Formula	Space group	Functional	Energy of mixing from CdO and MgO in the Fm-3m structure [meV/atom]
MgCdO2	P4/mmm	PBE	133.4